Simulation summary

α-cristobalite SiO2(101) with a single-silanol density of 4.9 nm⁻², reaction O-Si(SiCl3)Cl2* + Me2NNH2 → O-Si(SiCl3)Cl(NHNMe2)* + HCl (co-reactant's ligand exchange; following O-H* + Si2Cl6 → O-Si(SiCl3)Cl2* + HCl; the grafted Si is bonded to one O of the surface; SiCl3 = trichlorosilyl), 1.63 nm² surface cell / rev-vdW-DF2//r2SCAN+rVV10 (remark: r2SCAN+rVV10 missed its lab check on barriers; a higher saddle may lie on the way; no saddle was found) / ΔE‡ relative to the adsorbed reactants 0.88 eV
(0001) face of β-Si3N4 bearing 6.0 NH2 and 6.0 NH per 100 Å², reaction Ga-N-H* + Ti(NMe2)4 → Ga-N-Ti(NMe2)3* + HNMe2 (next cycle's ligand exchange; following N-H* + GaMe3 → N-GaMe2* + CH4 and then N-GaMe2* + NH3 → N-GaMe(NH2)* + CH4 and then N-GaMe(NH2)* + NH3 → N-Ga(NH2)2* + CH4; the grafted Ga is bonded to one N and one NH2 of the surface), 1.50 nm² surface cell / RPBE//r2SCAN+rVV10 (remark: r2SCAN+rVV10 missed its lab check on barriers) / ΔE‡ relative to the adsorbed reactants 0.86 eV / E_TS relative to the separated reactants 1.79 eV / reverse energy barrier from the product state before desorption 0.72 eV / overall barrier height including desorption, max(E_j − E_i) over all states i and later states j 1.79 eV